Calculated properties

Compound	Symmetry	Method	Magnetic moment per atom [μB/atom]
Fe7GaAl4	P-3m1	r2SCAN	1.4
LaI3	R-3c	r2SCAN	0.0
NaZnInWN4	Pc	HSE06	0.0
HgIn2S4	R-3m	HSE06+D3	0.0